Simulation summary

| Formula | Symmetry | Theory | Remark | Heat of formation [eV/atom] |
|---|---|---|---|---|
| ordered PbGe0.6Si0.4 | R3m, No. 160 | HSE06 hybrid DFT | - | 0.30 |
| MgGa2SiAs4 | I-42m | r2SCAN meta-GGA | - | -0.43 |
| Cd4SnTe5 | R-3m | DFT-LDA | - | -0.27 |
| Zr3Sc2N4 | P-3m1, No. 164 | BEEF-vdW | - | -1.61 |
| ZrCu2S3 | C2/m, No. 12 | DFT (PBEsol) | - | -0.93 |
| PtSnS2SeTe | P1, No. 1 | optB88-vdW | doubtful: it includes the strain energy of another functional's geometry | -0.37 |
| HfZr3Al4 | Cm | SG4 | - | -0.46 |
| AuNa2As | Cmcm, No. 63 | PET-MAD-S 1.6 (machine-learned potential) | - | -0.59 |